{"formula": "Mg4In3Sn", "sg": "No. 51", "xc": "r2SCAN meta-GGA", "mean net atomic charge of Mg from Bader analysis [e]": 1.43, "mean net atomic charge of In from Bader analysis [e]": -1.37, "mean net atomic charge of Sn from Bader analysis [e]": -1.61}
{"formula": "Ba6PdAs2N", "sg": "P21/c", "xc": "r²SCAN+rVV10", "mean net atomic charge of Ba from Bader analysis [e]": 1.19, "mean net atomic charge of Pd from Bader analysis [e]": -1.52, "mean net atomic charge of As from Bader analysis [e]": -1.88, "mean net atomic charge of N from Bader analysis [e]": -1.84}
{"formula": "Co2RuIr", "sg": "No. 119", "xc": "r2SCAN meta-GGA", "mean net atomic charge of Co from Bader analysis [e]": 0.31, "mean net atomic charge of Ru from Bader analysis [e]": 0.00, "mean net atomic charge of Ir from Bader analysis [e]": -0.61}
{"formula": "Y5Ni2Bi", "sg": "No. 140", "xc": "r2SCAN meta-GGA", "mean net atomic charge of Y from Bader analysis [e]": 1.29, "mean net atomic charge of Ni from Bader analysis [e]": -2.17, "mean net atomic charge of Bi from Bader analysis [e]": -2.11}
{"formula": "La4Ni4Bi3Sb5", "sg": "No. 115", "xc": "r²SCAN+rVV10", "mean net atomic charge of La from Bader analysis [e]": 1.50, "mean net atomic charge of Ni from Bader analysis [e]": -0.34, "mean net atomic charge of Bi from Bader analysis [e]": -0.47, "mean net atomic charge of Sb from Bader analysis [e]": -0.64}
{"formula": "K3Sc2NpS6", "sg": "No. 12", "xc": "r2SCAN meta-GGA", "mean net atomic charge of K from Bader analysis [e]": 0.80, "mean net atomic charge of Sc from Bader analysis [e]": 1.89, "mean net atomic charge of Np from Bader analysis [e]": 1.90, "mean net atomic charge of S from Bader analysis [e]": -1.35}
{"formula": "EuAu", "sg": "Pnma", "xc": "r2SCAN meta-GGA", "mean net atomic charge of Eu from Bader analysis [e]": 1.29, "mean net atomic charge of Au from Bader analysis [e]": -1.29}
{"formula": "Pd3AuAs8", "sg": "R-3", "xc": "r2SCAN meta-GGA", "mean net atomic charge of Pd from Bader analysis [e]": -0.11, "mean net atomic charge of Au from Bader analysis [e]": -0.27, "mean net atomic charge of As from Bader analysis [e]": 0.07}
{"formula": "MnCr2VO8", "sg": "Cmmm", "xc": "r²SCAN+U", "mean net atomic charge of Mn from Bader analysis [e]": 2.04, "mean net atomic charge of Cr from Bader analysis [e]": 2.02, "mean net atomic charge of V from Bader analysis [e]": 2.40, "mean net atomic charge of O from Bader analysis [e]": -1.06}
{"formula": "Zr5Mn4Zn", "sg": "No. 123", "xc": "r2SCAN meta-GGA", "mean net atomic charge of Zr from Bader analysis [e]": 0.82, "mean net atomic charge of Mn from Bader analysis [e]": -0.75, "mean net atomic charge of Zn from Bader analysis [e]": -1.09}
{"formula": "K3LaTe2O9", "sg": "No. 194", "xc": "r2SCAN meta-GGA", "mean net atomic charge of K from Bader analysis [e]": 0.87, "mean net atomic charge of La from Bader analysis [e]": 2.24, "mean net atomic charge of Te from Bader analysis [e]": 3.37, "mean net atomic charge of O from Bader analysis [e]": -1.29}
{"formula": "RbTlIBr", "sg": "No. 123", "xc": "r²SCAN+rVV10", "mean net atomic charge of Rb from Bader analysis [e]": 0.81, "mean net atomic charge of Tl from Bader analysis [e]": 0.65, "mean net atomic charge of I from Bader analysis [e]": -0.72, "mean net atomic charge of Br from Bader analysis [e]": -0.75}